{"compound": "Sc2InGaN4", "space_group": "Ima2", "system": "at 7.5 GPa", "method": "HSE06", "calculated bandgap [eV]": 3.2}
{"compound": "PoBiBr", "space_group": "P3m1", "system": "+1% uniaxial strain along [11-20]", "method": "optB88-vdW", "hole effective mass m_h* harmonically averaged over directions [mₑ]": 0.486, "elastic strain energy [meV atom⁻¹]": 0.399, "uniaxial stress (tension positive) [GPa]": 0.338}
{"compound": "ZrPt6Cu", "space_group": "P4/mmm, tetragonal", "method": "vdW-DF-C09", "remark": "doubtful: it includes the strain energy of another functional's geometry", "ΔE_f [eV atom⁻¹]": -0.6}
{"compound": "ScPtCuZn", "space_group": "F-43m, cubic", "method": "r2SCAN", "calculated bandgap [eV]": 0.0}
{"compound": "In2SnSTe2", "space_group": "P3m1, trigonal", "method": "PET-MAD-S 1.6 (machine-learned potential)", "G_VRH [GPa]": 16.24, "Young's modulus (Voigt–Reuss–Hill average) [GPa]": 41.56, "elastic stiffness c11 [GPa]": 64.25, "elastic stiffness c12 [GPa]": 30.79, "elastic stiffness c13 [GPa]": 21.71, "elastic stiffness c33 [GPa]": 31.21}
{"compound": "CrNi6As", "space_group": "P4/mmm", "method": "r2SCAN", "maximum spin magnetic moment on a single atom [μ_B]": 2.923}
{"compound": "BaRhO6Br", "space_group": "P312", "method": "MS2", "ΔE_f [eV atom⁻¹]": -1.0}
{"compound": "Ag2BiSbO4", "space_group": "C2, monoclinic", "system": "on the lattice of K2BiSbO4", "method": "r2SCAN", "hole effective mass m_h* harmonically averaged over directions [mₑ]": 1.433}
{"compound": "Co2Pd2Ni", "space_group": "I4mm, tetragonal", "method": "PBEsol", "remark": "without LO-TO splitting", "ω_max(Γ) [cm^-1]": 267}
{"compound": "Al2PSb", "space_group": "Ama2", "method": "r2SCAN", "ΔE_f [eV atom⁻¹]": -0.4}
{"compound": "MgSc2GeO6", "space_group": "R3, rhombohedral", "method": "PBEsol", "calculated bandgap [eV]": 4.3}
{"compound": "Sc3Ru2Ga", "space_group": "P4/mmm", "system": "-1% biaxial strain in the (001) plane", "method": "TM", "volume [Å3/atom]": 17}
{"compound": "Co2FeAl", "space_group": "Fm-3m", "system": "+2.4% biaxial strain in the (110) plane, other dimensions held", "method": "PBEsol", "average nearest-neighbor distance [Å]": 2.454, "shortest center-to-vertex distance in the Al coordination polyhedron [Å]": 2.457, "distance from Al to its farthest first-shell neighbor [Å]": 2.492}
{"compound": "ScTi3Bi2P2", "space_group": "P3m1, trigonal", "system": "P3m1 order with 24% unlike pairs", "method": "PBEsol", "volume [Å3/atom]": 19}
{"compound": "K2YAsO4", "space_group": "P2/m", "method": "r2SCAN", "volume [Å3/atom]": 15}
{"compound": "CuSi", "space_group": "P63/mmc", "method": "PBEsol", "volume [Å3/atom]": 17}
{"compound": "C2N4O4Te3", "space_group": "C2/c, monoclinic", "system": "-1.2% uniaxial strain along [010]", "method": "rVV10", "elastic strain energy [meV atom⁻¹]": 0.487, "uniaxial stress (tension positive) [GPa]": -0.733}
{"compound": "Na9NTe3", "space_group": "Pm-3m, cubic", "method": "HSE06", "calculated minimum direct energy gap [eV]": 1.578}
{"compound": "As2TeO6", "space_group": "Cmce, orthorhombic", "method": "PBEsol", "volume [Å3/atom]": 14}
{"compound": "dimagnesium silicate", "space_group": "P-3m1, trigonal", "system": "-1.5% uniaxial strain along [1-100]", "method": "HSE12s", "calculated bandgap [eV]": 7.1, "experimental value": "unstrained Mg2SiO4 (forsterite, Pnma): band gap 8.7 eV (300 K, normal-incidence specular reflectance)"}
{"compound": "La3Au3Al4Ga2", "space_group": "Cm, monoclinic", "method": "PBEsol", "volume [Å3/atom]": 22}
{"compound": "MnCo3", "space_group": "P63/mmc", "method": "PBEsol", "remark": "doubtful", "spin polarization near the Fermi level [%]": 44.70}
{"compound": "GeI3", "space_group": "R-3, rhombohedral", "system": "-1.5% biaxial strain in the (10-10) plane", "method": "PBEsol+D3", "volume [Å3/atom]": 38}
{"compound": "SnBi3O7", "space_group": "C222_1, orthorhombic", "method": "MACE-MPA-0 (machine-learned potential)", "ΔE_f [eV atom⁻¹]": -1.5}
{"compound": "Cd4Sn4S2Te5Se", "space_group": "P2/m", "method": "PET-OMat-S (machine-learned potential)", "ΔE_f [eV atom⁻¹]": -0.3}
{"compound": "barium metaniobate", "space_group": "Pmma, orthorhombic", "system": "-0.8% biaxial strain in the (010) plane", "method": "r2SCAN", "remark": "doubtful: the result may have an error that comes from the set-up or the analysis", "effective mass of electrons [mₑ]": 0.66}
{"compound": "Fe2Pt3Pd7", "space_group": "C2/m, monoclinic", "method": "vdW-DF-cx", "electronic density of states near the Fermi level (within about 0.4 eV) [states/eV per atom]": 1.035, "spin polarization near the Fermi level [%]": -22.29, "maximum spin magnetic moment on a single atom [μ_B]": 3.214}
{"compound": "AsSb", "space_group": "C2/m", "method": "vdW-DF3-opt1", "electronic density of states near the Fermi level (within about 0.2 eV) [states/eV per atom]": 0.082}
{"compound": "Sc2PdCu2", "space_group": "I4/mmm", "method": "r2SCAN", "unit-cell parameter a [Å]": 3.309, "unit-cell parameter c [Å]": 14.68, "calculated density [g/cc]": 6.679, "average nearest-neighbor distance [Å]": 2.687}
{"compound": "Pt3CuAl2", "space_group": "P3m1", "method": "MACE-MPA-0 (machine-learned potential)", "bulk modulus K [GPa]": 165}
{"compound": "C6H8N2O2", "space_group": "P2_1/c, monoclinic", "method": "HISS", "effective mass of electrons [mₑ]": 2.57}
{"compound": "Gd3SbO3", "space_group": "C2/m", "system": "at 5 GPa", "method": "PBEsol", "remark": "not the ground state", "distance from Gd to its farthest first-shell neighbor [Å]": 2.411, "volumetric change [%]": -4.674}